Crystal; Symmetry; Functional; Result; expt.
Cu2Ta4O11; C2/c; HSE06, of the electrons alone, at long wavelengths; "birefringence Δn 0.084; refractive index n 2.242"; -
TmMn6Ga2Sn4; P6/mmm; r2SCAN; "ρ 7.90 g/cm3; energy relative to the most stable decomposition products 7 meV/atom; density of states at the Fermi level 0.60 per eV per atom"; -
Mg2Zn3SeS4; Cm; r2SCAN+rVV10; "shear modulus 27 GPa; Young's modulus 71 GPa"; -
sodium trivanadate; P21/m; r2SCAN+rVV10; "shear modulus 38 GPa; Young's modulus 94 GPa"; -
ScAsTe; P4/nmm; r2SCAN; "shear modulus 34 GPa; Young's modulus 87 GPa"; -
8H-silicon carbide (21-30) surface; P63mc; r2SCAN; E_surf 3.40 J/m^2; SiC (phase not stated): mean surface energy = 2.8 J/m² (ceramic)
HgZn2Te3 (010) surface; Imm2; r2SCAN+rVV10; ionization potential 5.29 eV; -
CaWO4; I41/a; strained cells' levels (r2SCAN, without spin-orbit coupling); electron deformation potential 1.1 eV; -